DFT results

Hg₂GeTe₄ (I4̄) was studied in r2SCAN+rVV10, where its density equals 7.17 g/cm³, its energy above competing phases equals -17 meV/atom and its cohesive energy equals 2.35 eV/atom.
Within DFT (r2SCAN), the (001) surface of KGeH3 (Pnma) is found to have a surface energy of 0.2 J/m2.
Sn₂Nb₂O₅ (Pma2) was studied in r2SCAN+rVV10, where its formation energy equals -2.1 eV/atom.
Within r2SCAN+U, KNiAl₂(PO₄)₃·2H₂O (C2/c) is found to have a formation energy of -2.3 eV/atom.
CaRuSb₂Te₆ (P2/m) was studied in DFT (r2SCAN), where its density equals 5.97 g/cm³, its energy above competing phases equals 54 meV/atom and its cohesive energy equals 3.22 eV/atom.
SbI₂Cl (P1̄) (light: 405, lifetime: 1, gap: HSE06, bands: semilocal) was studied in HSE06, with r2SCAN's spin-orbit correction, where its computed band gap in the cell equals 3.02 eV.
Within r2SCAN+U+rVV10, BiCuNi₂O₆ (C2/m) is found to have a volume of 11 Å³/atom.
A (112̄0) slab of wurtzite LiBr (P6₃mc) was studied in DFT (r2SCAN), where its surface energy equals 0.2 J/m2.
Within DFT (r2SCAN), KTmAgO₂ (P3) is found to have a volume of 16 Å³/atom.
CaB₂C₂ (I4/mcm) was studied in r2SCAN+rVV10, where its formation energy equals -0.4 eV/atom.
Within DFT (r2SCAN), Ni6Ir (C2/m) is found to have a magnetic moment of 0.8 μB/atom.
Within G0W0@HSE06 with spin-orbit coupling, half-Heusler HfIrBi (F-43m) (start: HSE06) is found to have a margin of the class by G0W0 of 0.62 eV, an inversion energy by G0W0 (negative if inverted) of -0.62 eV and a lasting inversion energy by G0W0 of -0.62 eV.
Within r2SCAN+U, a (010) slab of Ni₃Fe₂CrO₇F (Imma) is found to have a surface energy of 1.5 J/m2.
BiNi₂AlO₆ (P3̄c1) was studied in r2SCAN+U+rVV10, where its volume equals 11 Å³/atom.
Within hybrid DFT (HSE06), Hg₅W₁₈O₅₄ (Cm) is found to have a formation energy of -1.9 eV/atom.
KMn2S2 (I4/mmm) was studied in r2SCAN+rVV10, where its largest atomic moment equals 3.53 μB, its magnetisation equals 0.00 T and its lead of parallel spins over the best other order equals -250 meV per magnetic atom.